Calculated properties

orthorhombic WMn2B4 (010) (Immm, no. 71), t_film = 6.2 Å by DFT-r2SCAN (remark: doubtful: it includes the strain energy of another functional's geometry) -> γ_surf 3.02 J/m²
quartz-type GeO2 (0001), t_film = 13.4 Å by SevenNet-l3i5 (machine-learned potential) -> γ_surf 0.47 J/m²
Li2PdAl (F-43m), (110) surface, 10.8 Å film by PET-OMat-S (machine-learned potential) -> γ_surf 0.88 J/m²
orthorhombic NiGe (100), t_film = 10.6 Å by DFT-r2SCAN -> γ_surf 1.96 J/m²
orthorhombic Co2PdNi (110) (Pmmm, no. 47), t_film = 4.2 Å by EAM (force field) -> γ_surf 1.73 J/m²
zincblende InSb (110), t_film = 11.7 Å by DFT (LDA) (remark: doubtful: it includes the strain energy of another functional's geometry) -> γ_surf 0.51 J/m²
rutile VO2 (100), t_film = 9.1 Å by PET-OMat-S (machine-learned potential) -> γ_surf 1.03 J/m²
trigonal Nb3W2Mo (11-20) (P3m1, no. 156), t_film = 4.6 Å by DFT (LDA) (remark: doubtful: it includes the strain energy of another functional's geometry) -> γ_surf 2.95 J/m²
HfZrO4 (P21), (100) surface, 10.1 Å film by DFT-PBEsol -> γ_surf 1.88 J/m²
trigonal ZrTi2N3 (10-10) (P-3m1, no. 164), t_film = 8.0 Å by DFT-PBEsol -> γ_surf 2.93 J/m²
ZrTiSi2 (Pmn21), (100) surface, 9.2 Å film by DFT-PBE (remark: doubtful: it includes the strain energy of another functional's geometry) -> γ_surf 1.83 J/m²
monoclinic Ti5C2N3 (100) (C2/m, no. 12), t_film = 13.4 Å by optB88-vdW (remark: doubtful: it includes the strain energy of another functional's geometry) -> γ_surf 2.18 J/m²
hexagonal WPb2 (0001) (P6_222, no. 180), t_film = 10.2 Å by DFT-PBE -> γ_surf 0.44 J/m²
CsCl-type AlPt (110), t_film = 10.8 Å by DFT-PBE (remark: doubtful: it includes the strain energy of another functional's geometry) -> γ_surf 1.06 J/m²
tetragonal Mg2SnSiN4 (100) (I-4, no. 82), t_film = 7.1 Å by DFT-PBE (remark: doubtful: it includes the strain energy of another functional's geometry) -> γ_surf 2.82 J/m²
trigonal Ga2NP (11-20) (P3m1, no. 156), t_film = 3.5 Å by DFT-PBE (remark: doubtful: it includes the strain energy of another functional's geometry) -> γ_surf 0.40 J/m²
wurtzite AlP (10-10) (P6_3mc, no. 186), t_film = 13.4 Å by PET-MAD-S 1.6+D3(BJ) (machine-learned potential) -> γ_surf 1.05 J/m²
hexagonal ZrSiC2 (11-20) (P6_3mc, no. 186), t_film = 6.6 Å by MACE-MPA-0 (machine-learned potential) -> γ_surf 0.81 J/m²
Mg3Bi (Pm-3m), (111) surface, 15.8 Å film by PBEsol+D3(BJ) (remark: doubtful: it includes the strain energy of another functional's geometry) -> γ_surf 0.84 J/m²
FeSi-type RuSi (001) (P2_13, no. 198), t_film = 9.5 Å by PET-MAD-S 1.6 (machine-learned potential) -> γ_surf 2.33 J/m²
rhombohedral VTaC2 (10-10) (R-3m, no. 166), t_film = 4.4 Å by DFT-PBE -> γ_surf 3.50 J/m²
SnPbS2 (P4/mmm), (110) surface, 11.7 Å film by DFT-PBEsol -> γ_surf 0.17 J/m²
monoclinic FeCo3 (001) (C2/c, no. 15), t_film = 8.1 Å by DFT-PBEsol -> γ_surf 2.52 J/m²
monoclinic Li3AlGa2S3Se3 (010) (Cm, no. 8), t_film = 16.5 Å by DFT-PBEsol -> γ_surf 0.39 J/m²
tetragonal HfCo2Si (110) (P4/mmm, no. 123), t_film = 3.9 Å by PET-OMat-S (machine-learned potential) -> γ_surf 1.48 J/m²
orthorhombic Sc3CoC4 (100) (Immm, no. 71), t_film = 6.8 Å by PW91 (remark: doubtful: it includes the strain energy of another functional's geometry) -> γ_surf 2.36 J/m²
tetragonal ordered Hf0.5Ti0.5N (110) (P4/mmm, no. 123), t_film = 8.8 Å by DFT-PBE -> γ_surf 1.36 J/m²
CSi3 (P3m1), (11-20) surface, 8.4 Å film by PET-OMAD-S (machine-learned potential) -> γ_surf 0.78 J/m²
monoclinic YNbO4 (001) (P2/c, no. 13), t_film = 5.3 Å by DFT-PBEsol -> γ_surf 0.94 J/m²
zincblende InP (110), t_film = 16.6 Å by DFT-PBEsol -> γ_surf 0.70 J/m² [measured: surface energy = 0.86 J/m² (single crystal, (110) face, indentation bend fracture)]
rhombohedral GaAlO3 (0001) (R-3, no. 148), t_film = 17.9 Å by PBE+D3 (remark: doubtful: it includes the strain energy of another functional's geometry) -> γ_surf 1.68 J/m²
Ruddlesden-Popper Ba2SnO4 (001) (I4/mmm, no. 139), t_film = 19.9 Å by DFT-PBEsol -> γ_surf 0.52 J/m²